* Zr4ZnGaC2 (space group P-6m2): GGA-PBEsol ΔEf -0.67 eV per atom
* TaNbN (space group P-3m1): r²SCAN ΔEf -0.92 eV per atom
* Hf3Ti2S5Se5 (space group Cm), two-dimensional crystal, 1 layer: rVV10 ΔEf -1.29 eV per atom
* AgIn3Sb2Te2 (space group P-4m2): r²SCAN+D4 ΔEf -0.28 eV per atom
* MnPt4Ni5 (space group P4/m): r²SCAN ΔEf -0.21 eV per atom
* Ti4Ga5Sn (space group P4/m): MACE-MPA-0 (machine-learned potential) ΔEf -0.41 eV per atom
* Mg2Hg4MnZnTe8 (space group I-42m): BEEF-vdW (remark: doubtful: it includes the strain energy of another functional's geometry) ΔEf -0.31 eV per atom
* CaAg2Se2 (space group P-3m1): r²SCAN+D4 (remark: doubtful: it includes the strain energy of another functional's geometry) ΔEf -0.99 eV per atom
* CsCuZnSe2 (space group Cmme): GGA-PBEsol ΔEf -0.69 eV per atom
* Ca3Ag2Zn (space group Cmmm): PET-OMat-S (machine-learned potential) ΔEf -0.29 eV per atom
* Ti6AuGa5 (space group Immm): PET-MAD-S 1.6 (machine-learned potential) ΔEf -0.52 eV per atom
* Zr3IrNi2Zn3 (space group P-62m): GGA-PBEsol ΔEf -0.48 eV per atom
* Ga4AlP3Sb2 (space group Cm): GGA-PBEsol ΔEf -0.27 eV per atom
* CsNa2TaSe3S (space group Cm): MACE-MPA-0 (machine-learned potential) ΔEf -1.12 eV per atom
* Co2IrNi3GeSi5 (space group Pmm2): GGA-PBEsol ΔEf -0.45 eV per atom
* ScZr2Zn5 (space group I4/mmm): GGA-PBEsol ΔEf -0.31 eV per atom
* Mn3C2 (space group R-3c): GGA-PBEsol (remark: doubtful: two programs disagree under PBEsol) ΔEf -0.09 eV per atom
* ScHf2Al3 (space group Imma): r²SCAN+SOC (remark: doubtful: it includes the strain energy of another functional's geometry) ΔEf -0.41 eV per atom
* Ga5N3S3 (space group Pmm2): MS2 (remark: doubtful: it includes the strain energy of another functional's geometry) ΔEf -0.45 eV per atom
* V3S2 (space group I4/mmm), two-dimensional crystal, 1 layer: MS-B86bl (remark: doubtful: it includes the strain energy of another functional's geometry) ΔEf -0.70 eV per atom
* Y3AsS2 (space group P-3m1): HSE (remark: doubtful: it includes the strain energy of another functional's geometry) ΔEf -2.09 eV per atom
* InAl4AsSb4 (space group Imm2): PET-OMat-S (machine-learned potential) ΔEf -0.18 eV per atom
* In2GaAlSe6 (space group C2/c): DFT-LDA (remark: doubtful: it includes the strain energy of another functional's geometry) ΔEf -0.53 eV per atom
* BaCu2GaS4 (space group I-42m): r²SCAN+D3(BJ)-ATM+SOC (remark: doubtful: it includes the strain energy of another functional's geometry) ΔEf -1.04 eV per atom
* Fe3SnGe (space group R-3m): MS-B86bl (remark: doubtful: it includes the strain energy of another functional's geometry) ΔEf -0.12 eV per atom
* Ba3CaTe4 (space group P2/c): rev-vdW-DF2 (remark: doubtful: it includes the strain energy of another functional's geometry) ΔEf -1.77 eV per atom
* Ba2Pt2Al (space group R-3m): r²SCAN+D3(BJ) ΔEf -0.79 eV per atom
* RbNaPb2SbAs (space group Cm): r²SCAN-L (remark: doubtful: it includes the strain energy of another functional's geometry) ΔEf -0.37 eV per atom
* SrIn2I4 (space group C2/m): r²SCAN+D4 ΔEf -1.31 eV per atom
* FeCr2Se4 (space group C2/m): MACE-MPA-0 (machine-learned potential) ΔEf -0.40 eV per atom
* Ga4AlAsSb4 (space group R3m): HSE ΔEf -0.28 eV per atom
* Ta8Ni3Pt (space group P422): GGA-PBEsol ΔEf -0.30 eV per atom